Calculated properties

compound, symmetry, method, formation energy [eV per atom]
intermetallic Sr₃Pd₂Sn₃, "C2/m, #12", DFT-r2SCAN, -0.74
intermetallic AgSn₂, "I4/mmm, #139", DFT-r2SCAN, 0.17
intermetallic Li₉Al₄, "C2/m, #12", DFT-r2SCAN, -0.16
lithium yttrium scandium selenide Li₃YSc₂Se₆, "C2/m, #12", DFT-r2SCAN, -1.87
ordered Ta₀.₅Nb₀.₅Co₃, "Pmm2, #25", DFT-r2SCAN, -0.05
barium zinc plutonium oxide Ba₃ZnPu₂O₉, "P3̄m1, #164", DFT-r2SCAN, -2.94
La4PtAg3, Pmm2, DFT-r2SCAN, -0.51
manganese nickel silicide MnNiSi₂, "P2₁, #4", DFT-r2SCAN, -0.39
Ca2RhPt3Si4, P-4m2, DFT-r2SCAN, -1.04
La2Rh4AuAs3, P-4m2, DFT-r2SCAN, -0.92
intermetallic FeRuIr₆, "P4/mmm, #123", DFT-r2SCAN, -0.08
AuSb₂As, "Pmm2, #25", DFT-r2SCAN, -0.01
SrIn₂Si₂O₈, "P2₁/c, #14", DFT-r2SCAN, -2.60
CaPuF6, R-3m, r2SCAN+U, -3.96
ErTl, Pm-3m, DFT-r2SCAN, -0.41
magnesium cobalt silicide Mg₆Co₁₆Si₇, "Fm3̄m, #225", DFT-r2SCAN, -0.25